rutile titanium dioxide, Os on the Ti site (Os(Ti)), charge +1, spin 3/2, about D2h symmetry, nucleus: Ti with 6 O at 1.91 to 2.01 Å, 3.6 Å from the atom with the most spin, mean of 4 alike; hybrid DFT (HSE06) (remark: not checked against measurements); quadrupole coupling eQVzz/h of ⁴⁷Ti: -17.9 MHz; field-gradient asymmetry η: 0.28
zircon-type hafnium silicate, Ti–F defect pair (Ti(Hf)–F(O)), charge -1, spin 1, about Cs symmetry, nucleus: Ti with 7 O at 2.11 to 2.36 Å, part of the defect and with the most spin; DD-PBE0 on HSE06 geometries (remark: not checked against measurements; the sign means little, as η is near 1); quadrupole coupling eQVzz/h of ⁴⁷Ti: 40.6 MHz
magnesium oxide (Fm-3m, cubic), vacancy–Ti defect pair (V(O)–Ti(Mg)), charge 0, spin 1, about C4v symmetry, nucleus: Ti with 5 O at 2.14 to 2.27 Å, part of the defect and with the most spin; DD-PBE0 on HSE06 geometries (remark: not checked against measurements); quadrupole coupling eQVzz/h of ⁴⁷Ti: -31.6 MHz